DFT results

compound	space group	system	measured	method	result
Mg4Pt7Ga6	Im-3m, #229	-	-	DFT (r2SCAN)	net moment 0.0 μB/atom
Cu5HgSn2Te4Se4	P-42m, #111	-	-	DFT (r2SCAN)	density 6.29 g/cm³; energy above competing phases 26 meV/atom; cohesive energy 3.09 eV/atom; states at Fermi level 0.30 per eV per atom
CuMg5O6	C2/m, #12	-	-	r2SCAN+U	shear modulus 113 GPa; Young's modulus 276 GPa
Ca2LuTaN4	P2/c, #13	-	-	hybrid DFT (HSE06)	calculated band gap 1.8 eV
Sr3HgHf2Zr2O12	P1, #1	temperature: 300	-	hybrid DFT (HSE06)	lattice thermal conductivity along c at 300 K by the Boltzmann equation in HSE06 2.10 W/(m K)
Tl2HgSnTe4	I-42m, #121	-	-	r2SCAN+rVV10	shear modulus 15 GPa; Young's modulus 37 GPa
2H-molybdenum(IV) selenide	P6_3/mmc, #194	-	smallest direct gap 1.6 eV (2H)	hybrid DFT (HSE06)	calculated least direct gap 1.82 eV
gadolinium disilicate (Gd2Si2O7)	P2_1/c, #14	(10-1)-oriented surface	-	DFT (r2SCAN)	ionization energy 7.2 eV